DFT results

Within transition-state theory on rev-vdW-DF2//r²SCAN+rVV10, the reaction O-SiH3* + MeNH2 → O-SiH2(NHMe)* + H2 (co-reactant's ligand exchange; following O-H* + SiH3(NiPr2) → O-SiH3* + HNiPr2; the grafted Si is bonded to one O of the surface) on α-cristobalite SiO₂(101) surface with 4.9 single silanol groups/nm² (computational cell spanning 1.63 nm^2) (remark: r2SCAN+rVV10 missed its lab check on barriers; a higher saddle may lie on the way) is found to have a base-10 log of the elementary-step rate constant, in s⁻¹, from the adsorbed initial state at 300 °C of -0.1 and a base-10 log of the elementary-step rate constant, in s⁻¹, from the adsorbed initial state at 400 °C of 1.4.